Calculated properties

[EAM (force field)] rhombohedral Fe2CoNi2 (R-3m, No. 166): V/N = 11.2 Å³/atom
[r2SCAN] tetragonal Nb5Ir4Pd (P4/mmm, No. 123): V/N = 15.9 Å³/atom
[r2SCAN] orthorhombic Ca3Nb3Ir6AlZn2 (F222, No. 22): V/N = 19.1 Å³/atom
[r²SCAN+rVV10] trigonal ZrW2Te6 (P-31m, No. 162): V/N = 27.4 Å³/atom